| compound | system | theory | remark | result |
|---|---|---|---|---|
| a-SiO2 slab with 4.1 surface OH per nm² | reaction C4H12NSi* + H2 → C4H13NSi + H* at a full inhibitor layer of bis(dimethylamino)dimethylsilane (bound by SiMe2(NMe2)2 + H* → SiC4H12N* + C2H7N; 2.1 per nm²), 1.45 nm² periodic slab model | r2SCAN+rVV10 | one patch of a glass that a learned potential made; the slab has a lower form | Bader partial charge on the reacting O atom in the transition-state structure -1.55 e; Bader partial charge on the reacting Si atom in the transition-state structure 2.97 e |
| a-Al2O3 slab with 7.2 surface OH per nm² | reaction Mo(cht)(CO)3 → Mo(cht)(CO)2* + CO (Mo(cht)(CO)3 = tricarbonyl(cycloheptatriene)molybdenum) at a full inhibitor layer of (dimethylamino)trimethylsilane (bound by SiMe3(NMe2) + H* → SiC3H9* + C2H7N; 2.7 per nm²), 1.11 nm² periodic slab model | r2SCAN+rVV10 | a spectator ligand has slipped on or left its metal; one patch of a glass that a learned potential made; the slab has a lower form | Bader partial charge on the reacting O atom in the transition-state structure -1.46 e; Bader partial charge on the reacting Mo atom in the transition-state structure 1.42 e; Bader partial charge on the reacting C atom in the transition-state structure 1.16 e |